{"compound": "monoclinic ZrO2", "space_group": "P21/c", "system": "Mg on Zr's site next to Ta on Zr's site, charge 0, spin 1/2, about C1 symmetry, nucleus: Zr with 7 O at 2.06 to 2.26 Å, 2.26 Å from the atom with the most spin", "method": "DD-PBE0 on HSE06 geometries", "remark": "this charge is never the stable one; the isotropic part lacks core polarization", "Zr-91 spin-dipolar hyperfine constant A_dip (A∥ = A_iso + 2A_dip) [MHz]": 0.41}